Formula	Case	Theory	Remark	Result
amorphous SiO2 with 4.1 OH per nm²	(2,4-dimethylpentadienyl)(ethylcyclopentadienyl)ruthenium adsorbed on a full inhibitor layer of trimethoxy(propyl)silane (bound by Si(nPr)(OMe)3 + H* → SiC5H13O2* + CH4O; 2.8 per nm²), 1.45 nm² cell	transition-state theory on HSE06-D3(BJ)//r²SCAN+rVV10	not checked against measurements; one patch of a glass that a learned potential made; the slab has a lower form; with estimated vibrations	log10 of the rate constant of molecular desorption in s⁻¹ (150 °C) 12.2
bare ruthenium(0001)	(cyclopentadienyl)tris(dimethylamido)hafnium adsorbed on a full inhibitor layer of acetic acid (bound by AcOH → C2H3O2* + ½ H2; 7.6 per nm²), 1.57 nm² of surface per supercell	transition-state theory on optB88-vdW//r²SCAN+rVV10	not checked against measurements; with estimated vibrations	log10 of the rate constant of molecular desorption in s⁻¹ (150 °C) 11.2; log10 of the rate constant of molecular desorption in s⁻¹ (250 °C) 12.7
clean (100) surface of TiN	bis(ethylcyclopentadienyl)ruthenium adsorbed on a full inhibitor layer of acetic acid (bound by AcOH → C2H3O2* + ½ H2; 5.6 per nm²), 1.78 nm² of surface per supercell	transition-state theory on r²SCAN+rVV10	not checked against measurements; with estimated vibrations	log10 of the rate constant of molecular desorption in s⁻¹ (150 °C) 12.2
monoclinic HfO2(-111) chlorinated to 2.3 Cl/nm² at terminal sites and 6.9 Cl/nm² at bridging sites	(dimethylamino)trimethylsilane adsorbed, 1.31 nm² of surface per supercell	transition-state theory on optB88-vdW//r²SCAN+rVV10	not checked against measurements; includes the strain of a crowded layer	log10 of the rate constant of molecular desorption in s⁻¹ (150 °C) 10.7; log10 of the rate constant of molecular desorption in s⁻¹ (250 °C) 12.0; log10 of the rate constant of molecular desorption in s⁻¹ (350 °C) 12.8